Relaxed structures from a DFT study of Ge at the Σ11 (113)[1-10] symmetric tilt grain boundary in fcc Ir

They can include metastable forms and reference structures, such as a clean host or a free molecule. Learned potentials proposed many of the starting structures, and made any amorphous part.

A slab (1 Ge and 153 Ir atoms), relaxed in r2SCAN with the first 21 atoms held:
154
Lattice="9.5158 -4.5086 0 0 9.0173 0 0 0 37.1" pbc="T T F"
Ir 2.036 0.199 17.839
Ir 4.755 0.199 17.839
Ir 7.474 0.199 17.839
Ir 0.677 4.708 17.839
Ir 3.396 4.707 17.839
Ir 6.114 4.707 17.839
Ir 8.833 4.707 17.839
Ir 7.474 -2.278 19.133
Ir 0.677 2.231 19.133
Ir 3.396 2.231 19.133
Ir 6.114 2.231 19.133
Ir 8.833 2.231 19.133
Ir 2.036 6.739 19.133
Ir 4.755 6.739 19.133
Ir 2.036 0.206 20.416
Ir 4.755 0.206 20.416
Ir 7.474 0.206 20.416
Ir 0.677 4.715 20.416
Ir 3.396 4.715 20.416
Ir 6.114 4.715 20.416
Ir 8.833 4.715 20.416
Ir 4.755 -2.203 6.492
Ir 7.474 -2.203 6.492
Ir 0.677 2.305 6.492
Ir 3.396 2.305 6.492
Ir 6.114 2.305 6.492
Ir 8.833 2.305 6.492
Ir 2.036 6.814 6.492
Ir 0.674 -0.181 7.389
Ir 3.393 -0.181 7.389
Ir 6.112 -0.181 7.389
Ir 8.83 -0.181 7.389
Ir 2.033 4.327 7.388
Ir 4.752 4.327 7.388
Ir 7.471 4.327 7.389
Ir 6.114 -2.698 8.665
Ir 8.833 -2.697 8.665
Ir 2.036 1.811 8.665
Ir 4.755 1.811 8.665
Ir 7.473 1.811 8.665
Ir 0.676 6.32 8.665
Ir 3.395 6.32 8.665
Ir 2.037 -0.618 9.792
Ir 4.756 -0.618 9.791
Ir 7.475 -0.618 9.792
Ir 0.678 3.891 9.791
Ir 3.397 3.891 9.791
Ir 6.115 3.891 9.792
Ir 8.834 3.891 9.791
Ir 7.473 -3.077 10.942
Ir 0.676 1.431 10.942
Ir 3.394 1.431 10.942
Ir 6.113 1.431 10.942
Ir 8.832 1.431 10.942
Ir 2.035 5.94 10.942
Ir 4.754 5.94 10.942
Ir 3.395 -1.028 12.097
Ir 6.113 -1.028 12.097
Ir 8.833 -1.028 12.097
Ir 2.035 3.481 12.097
Ir 4.754 3.481 12.097
Ir 7.473 3.481 12.097
Ir 0.676 7.989 12.097
Ir 8.833 -3.485 13.275
Ir 2.036 1.023 13.275
Ir 4.755 1.024 13.275
Ir 7.474 1.024 13.275
Ir 0.677 5.532 13.275
Ir 3.396 5.532 13.275
Ir 6.114 5.532 13.275
Ir 4.755 -1.439 14.424
Ir 7.473 -1.439 14.425
Ir 0.676 3.07 14.425
Ir 3.395 3.07 14.425
Ir 6.114 3.07 14.425
Ir 8.833 3.07 14.424
Ir 2.036 7.578 14.427
Ir 0.676 0.617 15.578
Ir 3.395 0.617 15.578
Ir 6.114 0.617 15.578
Ir 8.832 0.617 15.578
Ir 2.035 5.125 15.578
Ir 4.754 5.126 15.577
Ir 7.473 5.126 15.578
Ir 6.115 -1.842 16.788
Ir 8.834 -1.842 16.787
Ir 2.038 2.667 16.788
Ir 4.756 2.667 16.787
Ir 7.475 2.667 16.788
Ir 0.677 7.176 16.786
Ir 3.397 7.176 16.786
Ir 6.117 -1.834 21.475
Ir 8.834 -1.838 21.469
Ir 2.037 2.671 21.468
Ir 4.756 2.671 21.469
Ir 7.472 2.674 21.475
Ir 0.676 7.18 21.468
Ir 3.397 7.181 21.469
Ir 0.678 0.623 22.69
Ir 3.395 0.622 22.689
Ir 6.115 0.623 22.687
Ir 8.831 0.623 22.687
Ir 2.037 5.13 22.69
Ir 4.757 5.132 22.686
Ir 7.472 5.131 22.687
Ir 4.754 -1.433 23.815
Ir 7.48 -1.431 23.825
Ir 0.679 3.077 23.818
Ir 3.393 3.076 23.818
Ir 6.109 3.078 23.826
Ir 8.836 3.075 23.816
Ir 2.036 7.586 23.817
Ir 8.836 -3.484 25.002
Ir 2.037 1.029 25.01
Ir 4.753 1.025 25.003
Ir 7.473 1.03 25.004
Ir 0.676 5.534 25.002
Ir 3.398 5.534 25.002
Ir 6.117 5.54 25.004
Ir 3.396 -1.026 26.147
Ir 8.821 -1.026 26.135
Ir 4.767 3.485 26.136
Ir 0.676 7.992 26.146
Ir 6.113 -1.023 26.157
Ir 2.036 3.49 26.155
Ir 7.474 3.486 26.157
Ir 7.477 -3.079 27.312
Ir 6.113 1.429 27.312
Ir 8.826 1.432 27.308
Ir 0.673 1.454 27.307
Ir 3.399 1.454 27.305
Ir 4.762 5.94 27.308
Ir 2.036 5.951 27.323
Ir 2.038 -0.642 28.447
Ir 4.743 -0.64 28.429
Ir 7.493 -0.643 28.438
Ir 0.691 3.882 28.443
Ir 3.384 3.882 28.443
Ir 6.098 3.864 28.439
Ir 8.849 3.868 28.43
Ir 0.669 6.387 29.644
Ir 3.403 6.387 29.645
Ir 6.117 -2.634 29.699
Ir 8.837 -2.638 29.703
Ir 2.039 1.839 29.654
Ir 4.75 1.869 29.701
Ir 7.473 1.874 29.702
Ir 8.803 -0.152 30.624
Ir 0.667 -0.148 30.626
Ir 3.407 -0.15 30.626
Ir 6.117 -0.146 30.604
Ir 4.788 4.359 30.623
Ir 7.472 4.361 30.603
Ge 2.036 4.333 30.706

A slab (1 Ge and 154 Ir atoms), relaxed in r2SCAN with the first 21 atoms held:
155
Lattice="9.5158 -4.5086 0 0 9.0173 0 0 0 37.1" pbc="T T F"
Ir 2.036 0.199 17.839
Ir 4.755 0.199 17.839
Ir 7.474 0.199 17.839
Ir 0.677 4.708 17.839
Ir 3.396 4.707 17.839
Ir 6.114 4.707 17.839
Ir 8.833 4.707 17.839
Ir 7.474 -2.278 19.133
Ir 0.677 2.231 19.133
Ir 3.396 2.231 19.133
Ir 6.114 2.231 19.133
Ir 8.833 2.231 19.133
Ir 2.036 6.739 19.133
Ir 4.755 6.739 19.133
Ir 2.036 0.206 20.416
Ir 4.755 0.206 20.416
Ir 7.474 0.206 20.416
Ir 0.677 4.715 20.416
Ir 3.396 4.715 20.416
Ir 6.114 4.715 20.416
Ir 8.833 4.715 20.416
Ge 2.037 4.168 5.147
Ir 0.659 2.329 6.418
Ir 3.415 2.328 6.418
Ir 2.036 6.728 6.425
Ir 4.765 -2.218 6.481
Ir 7.474 -2.205 6.482
Ir 6.116 2.305 6.482
Ir 8.824 2.291 6.481
Ir 0.684 -0.204 7.397
Ir 3.383 -0.204 7.396
Ir 6.102 -0.186 7.381
Ir 8.788 -0.178 7.413
Ir 4.798 4.331 7.413
Ir 7.483 4.323 7.382
Ir 2.037 4.321 7.553
Ir 8.85 -2.694 8.64
Ir 2.036 1.812 8.627
Ir 4.739 1.814 8.639
Ir 6.114 -2.698 8.662
Ir 7.475 1.81 8.662
Ir 0.683 6.328 8.66
Ir 3.389 6.329 8.659
Ir 2.037 -0.615 9.781
Ir 4.756 -0.617 9.786
Ir 7.469 -0.623 9.797
Ir 0.659 3.88 9.814
Ir 3.415 3.88 9.814
Ir 6.12 3.884 9.797
Ir 8.833 3.892 9.786
Ir 7.472 -3.078 10.944
Ir 0.674 1.43 10.934
Ir 3.396 1.43 10.934
Ir 6.113 1.432 10.943
Ir 8.833 1.432 10.945
Ir 2.035 5.933 10.947
Ir 4.753 5.941 10.945
Ir 3.393 -1.027 12.093
Ir 6.111 -1.028 12.095
Ir 8.823 -1.032 12.108
Ir 2.036 3.478 12.1
Ir 4.764 3.477 12.108
Ir 7.475 3.48 12.096
Ir 0.677 7.99 12.094
Ir 8.836 -3.487 13.27
Ir 2.035 1.023 13.271
Ir 4.752 1.022 13.27
Ir 7.474 1.022 13.274
Ir 0.677 5.53 13.277
Ir 3.395 5.53 13.277
Ir 6.114 5.531 13.273
Ir 4.753 -1.439 14.425
Ir 7.47 -1.441 14.431
Ir 0.675 3.068 14.426
Ir 3.396 3.068 14.425
Ir 6.117 3.068 14.431
Ir 8.834 3.069 14.425
Ir 2.036 7.578 14.423
Ir 0.676 0.616 15.575
Ir 3.395 0.616 15.576
Ir 6.112 0.615 15.576
Ir 8.831 0.616 15.577
Ir 2.035 5.124 15.578
Ir 4.755 5.125 15.577
Ir 7.474 5.124 15.576
Ir 6.115 -1.842 16.788
Ir 8.834 -1.842 16.788
Ir 2.038 2.666 16.789
Ir 4.757 2.666 16.788
Ir 7.476 2.667 16.787
Ir 0.679 7.175 16.788
Ir 3.396 7.175 16.789
Ir 6.114 -1.837 21.468
Ir 8.833 -1.836 21.468
Ir 2.036 2.672 21.468
Ir 4.755 2.672 21.468
Ir 7.473 2.672 21.468
Ir 0.677 7.181 21.468
Ir 3.395 7.181 21.469
Ir 0.676 0.623 22.691
Ir 3.395 0.623 22.691
Ir 6.114 0.623 22.69
Ir 8.833 0.623 22.691
Ir 2.036 5.131 22.691
Ir 4.755 5.131 22.691
Ir 7.473 5.131 22.69
Ir 4.755 -1.432 23.815
Ir 7.474 -1.432 23.815
Ir 0.677 3.076 23.816
Ir 3.396 3.076 23.816
Ir 6.114 3.076 23.816
Ir 8.833 3.076 23.815
Ir 2.036 7.585 23.816
Ir 8.833 -3.48 25.005
Ir 2.036 1.029 25.005
Ir 4.755 1.028 25.005
Ir 7.474 1.029 25.005
Ir 0.677 5.537 25.005
Ir 3.395 5.537 25.005
Ir 6.114 5.537 25.005
Ir 3.394 -1.022 26.151
Ir 6.113 -1.022 26.151
Ir 8.832 -1.022 26.151
Ir 2.035 3.487 26.151
Ir 4.753 3.487 26.151
Ir 7.472 3.487 26.151
Ir 0.676 7.995 26.151
Ir 7.474 -3.069 27.312
Ir 0.677 1.44 27.313
Ir 3.396 1.44 27.312
Ir 6.114 1.44 27.312
Ir 8.833 1.44 27.312
Ir 2.036 5.948 27.312
Ir 4.755 5.948 27.312
Ir 2.036 -0.64 28.428
Ir 4.755 -0.64 28.428
Ir 7.474 -0.64 28.427
Ir 0.677 3.869 28.428
Ir 3.396 3.869 28.428
Ir 6.115 3.869 28.427
Ir 8.833 3.869 28.428
Ir 6.112 -2.63 29.717
Ir 8.831 -2.63 29.717
Ir 2.034 1.879 29.717
Ir 4.753 1.879 29.717
Ir 7.471 1.879 29.717
Ir 0.675 6.387 29.717
Ir 3.393 6.387 29.717
Ir 0.677 -0.146 30.604
Ir 3.395 -0.146 30.604
Ir 6.114 -0.146 30.604
Ir 8.833 -0.146 30.604
Ir 2.036 4.363 30.604
Ir 4.755 4.363 30.604
Ir 7.474 4.363 30.604
